First-principles data

r²SCAN gives the neutral point defect Nb_Hf in VNb2HfC4 (I4/mmm) (32 atoms/cell) an electronic density of states near the Fermi level (within about 0.4 eV) of 0.420 states/eV per atom.

SOGGA gives CdYCsBr6 (P312) (remark: doubtful: it includes the strain energy of another functional's geometry) an E_f of -1.65 eV atom⁻¹.